r2SCAN+rVV10//rev-vdW-DF2 run on IrCl₃ on Si-terminated IrSi(011) (cell axes b < a < c) pre-covered with 7.6 Cl/nm², surface cell area 1.57 nm² (remark: a rough estimate, and no saddle; the path's top lies elsewhere) finished: ΔE_pen of the molecule through the layer, relative to the free gas-phase molecule = 2.61 eV
r2SCAN meta-GGA run on Ta₂C in P3̄m1, no. 164, Be_Ta, rich limits from the elemental reference phases or the onset of spontaneous vacancy formation, neglecting secondary compound phases (remark: not checked against measurements) finished: defect formation energy of dissolved Be, Ta-rich chemical potentials, bulk Be reference = 3.34 eV, defect formation energy of dissolved Be, C-rich chemical potentials, bulk Be reference = 2.24 eV
HSE06 hybrid DFT run on ferroelectric orthorhombic HfO₂, (C_O–Hᵢ) defect complex, charge 0, spin 1/2, on the O site with 3 Hf at a mean 2.10 Å, about C1 symmetry, nucleus: O with 3 Hf at 2.04 to 2.19 Å, 2.62 Å from the atom with the most spin (remark: this charge is never the stable one; the electron may be partly the host's own) finished: smallest-magnitude principal value of the ¹⁷O hyperfine tensor = -12.2 MHz, principal component of A(¹⁷O) with the second-largest magnitude = -12.5 MHz, ¹⁷O A-tensor eigenvalue of largest magnitude = -39.4 MHz, core spin-polarisation contribution to A_iso(¹⁷O) = 7.37 MHz
r2SCAN + T-matrix and Boltzmann transport run on AlSb, Fe_Al, charge state -1, 4 unpaired electrons, free-carrier scattering neglected, defect concentration 1 × 10²⁰ cm⁻³, T = 300 K, RTA (remark: this method missed its lab check on dopants that give free carriers; the defect's scattering is probably a little low; leaves out scattering by the defect's spin or reorientation) finished: phonon frequency at 50% thermal conductivity accumulation = 1.4 THz, phonon mean-free-path threshold below which 50% of heat conduction occurs = 250 nm
r2SCAN+rVV10 run on zinc blende ZnS doped with 8.33% Ca on the cation sites, zero pressure, one Zn₄₄Ca₄S₄₈ SQS finished: volume per cation = 40.19 Å³
PBEsol on r2SCAN geometries run on an extra Bi atom in amorphous Ru50Zr50, relaxed from the largest voids, mean over sites (remark: not checked against measurements; a learned potential made the glass) finished: solution energy relative to bulk Bi = 0.38 eV, solution energy at the transition state of the lowest-barrier hop (bulk Bi reference) = 1.75 eV
dielectric-dependent r2SCAN hybrid on r2SCAN geometries run on InP in F4̄3m, no. 216, substitutional Si on the In site at the P core of the Lomer edge dislocation, Burgers vector 1/2⟨110⟩, line along ⟨110⟩, glide plane (001), core structure: 5/7 ring, one defect per 16.7 Å of line (remark: the same calculation in r2SCAN missed its lab check in Si; includes the potential of a charged line, which depends on the cell; the crystal between the cell's cores is strongly sheared) finished: binding energy to the dislocation in charge state +1 (positive = attractive) = 0.84 eV
HSE06 on r2SCAN geometries run on amorphous In-Ga-Zn oxide (In:Ga:Zn = 1:1:2), O atom (bonded to 1 Ga and 2 Zn; 2.91 Å from the defect) at interstitial H (charge -1; as H on metal; nearest metals Zn at 1.7 Å, In at 2.0 Å, In at 2.8 Å, Zn at 3.1 Å and Ga at 3.4 Å) (remark: such values missed their lab check; a learned potential made the glass; usually not the lowest form at this charge) finished: ¹⁷O quadrupolar coupling constant C_Q = 4.61 MHz